Simulation summary

compound & system & theory & remark & Arrhenius activation energy of the reaction from the adsorbed state at 250 °C [eV] & log10 of the forward rate constant from the adsorbed state (s⁻¹) at 250 °C & common logarithm of the rate coefficient for the reverse process (per second) at 250 °C & log10(r$_{fwd}$ / s⁻¹) per site at 250 °C, reverse reaction neglected \\
\hline
amorphous SiO2 with 4.1 OH per nm², carrying the product of O-H* + Ru(EtCp)(dmpd) → O-Ru(EtCp)* + Hdmpd & reaction Ru(EtCp)* + H2 → RuH* + EtCpH, cell footprint 1.45 nm², gas pressure set to 10 Pa & transition-state theory on rev-vdW-DF2//r2SCAN+rVV10 & not checked against measurements; one patch of a glass that a learned potential made; the precursor's own reaction is doubtful; the reference surface isn't in its lowest form; the reference surface relaxed to a lower form; the saddle may be that of another motion; the slab has a lower form; with estimated vibrations & 1.30 & 0.2 & 4.6 & -7.4 \\